First-principles data

Q: What does r²SCAN give for monoclinic Sr$_{2}$LuPaO$_{6}$(010) surface (P2$_{1}$/c, monoclinic)?
A: The surface energy γ is 1.24 J m-2.

Task: estimate the r²SCAN+rVV10 result for monoclinic CuC$_{3}$N$_{3}$H$_{5}$SBr (P2$_{1}$/c, monoclinic).
Answer: net magnetization 0.00 μB per atom

Q: What does r²SCAN+rVV10 give for tetragonal CdIn$_{2}$SiAs$_{4}$ (I$\bar{4}$2m, tetragonal)?
A: The ΔE$_{f}$ is -0.27 eV/atom.

Q: What does r²SCANh, of the electrons alone, at long wavelengths give for palmierite-type strontium orthovanadate?
A: The birefringence Δn is 0.014 and the refractive index (RI) is 1.865.